Task: estimate the HSE result for a pair made of Ga on the Si site and K in an interstitial position (Ga_Si–K_i) in α-quartz SiO2 (charge +1, spin 1/2, about C1 symmetry, nucleus: Si with 4 O at 1.60 to 1.62 Å, 3.53 Å from the atom with the most spin) (remark: HSE06, which gave the structure, may spread the hole too far).
Answer: spin density integrated over the atom's Voronoi cell 0.000 electrons, l = 0 projected spin population in the atom's PAW sphere -0.001 electrons, site-projected net spin of p character (PAW sphere) -0.001 electrons and integrated d spin density inside the atomic PAW sphere 0.001 electrons